* LaNi2Ge2 (I4/mmm): GGA-PBEsol ΔE_f -0.73 eV per atom
* HfZrO4 (P4/mmm): MS2 (remark: doubtful: it includes the strain energy of another functional's geometry) ΔE_f -3.63 eV per atom
* ScPtZn (Cmcm): PET-OMat-S (machine-learned potential) ΔE_f -0.94 eV per atom
* NbSeTe (P63mc): vdW-DF-cx ΔE_f -0.65 eV per atom
* In2Ga2As3Sb (Cm): SevenNet-l3i5 (machine-learned potential) ΔE_f -0.23 eV per atom
* Co2Cu (P-3m1): GGA-PBE (remark: doubtful: it includes the strain energy of another functional's geometry) ΔE_f 0.10 eV per atom
* LaNiC2 (Amm2): MACE-MPA-0 (machine-learned potential) ΔE_f -0.33 eV per atom
* Mg3SeTe2 (P-3m1): AM05 ΔE_f -0.95 eV per atom
* ScAl2BiO6 (R3): GGA-PBEsol ΔE_f -2.75 eV per atom
* Y2MnAlO6 (P4/mmm): DFT-LDA ΔE_f -3.23 eV per atom
* NbMoCSi (Pmm2): MACE-MPA-0 (machine-learned potential) ΔE_f -0.08 eV per atom
* Ga3Al2P2Sb3 (R3m): GGA-PBE ΔE_f -0.26 eV per atom